O3-NaScO2 (R-3m) | HSE06 | calculated band gap: 5.83 eV
CrRu3 (Pmm2) | HSE06 | calculated band gap: 0.00 eV
C2NiPu (Amm2) | HSE06 | calculated band gap: 0.00 eV
C16H20S2Si2 (P21/c) | HSE06 | calculated band gap: 2.99 eV
cubic B7BrMg3O13 | HSE06 | calculated band gap: 7.91 eV
C8H8CaO8 (P-1) | HSE06 | calculated band gap: 3.17 eV
BeGaAlSe4 (I-4) | HSE06 | calculated band gap: 3.20 eV
O8RuS2Tl (R-3) | HSE06 | calculated band gap: 2.68 eV
GeInNaS4 (Cmcm) | HSE06 | calculated band gap: 2.53 eV
Li3LuP2 (P-3m1) | HSE06 | calculated band gap: 0.80 eV
KTl2MnCl6 (P-1) | HSE06 | calculated band gap: 1.79 eV
BrCl5Sr3 (C2/m) | r2SCAN+rVV10 | calculated band gap: 5.56 eV
CeI6LiNa2 (R3) | r2SCAN+U | calculated band gap: 2.10 eV
C16H10F4O2S2 (C2/c) | HSE06 | calculated band gap: 3.52 eV
CaCdCl6Cs2 (Fm-3m) | HSE06 | calculated band gap: 5.62 eV
CeCs3Se8Y3 (R-3m) | HSE06 | calculated band gap: 1.97 eV
Mg2MnPd6 (P42/mnm) | r²SCAN | calculated band gap: 0.00 eV
CoCu6S8Sn (F-43m) | HSE06 | calculated band gap: 0.00 eV
AgAs3S5 (C2/m) | HSE06 | calculated band gap: 0.85 eV
Ba2Nb6O21Te2 (C2/m) | HSE06 | calculated band gap: 3.69 eV
S3SeSr4 (P4/mmm) | HSE06 | calculated band gap: 3.26 eV
EuF6Fr2Na (Fm-3m) | HSE06 | calculated band gap: 5.15 eV
Hf2CuAuGa2 (P3m1) | HSE06 | calculated band gap: 0.00 eV
Ac3AgS7Si (P63) | r²SCAN | calculated band gap: 2.58 eV
NaTl3Ce2Se6 (C2/m) | HSE06 | calculated band gap: 1.16 eV
C10H10ClN3O2S (Cc) | HSE06 | calculated band gap: 4.80 eV
CrLa2O6Zn (P-1) | HSE06 | calculated band gap: 2.51 eV
AcC2N4Na (I422) | HSE06 | calculated band gap: 4.66 eV
AuBr3Cl2Rb6 (C2/m) | HSE06 | calculated band gap: 4.06 eV
BaTi10S16 (P-1) | HSE06 | calculated band gap: 0.47 eV
F2HNO3Xe (Pnma) | HSE06 | calculated band gap: 4.66 eV
Li2PbMnI6 (R3) | HSE06 | calculated band gap: 3.50 eV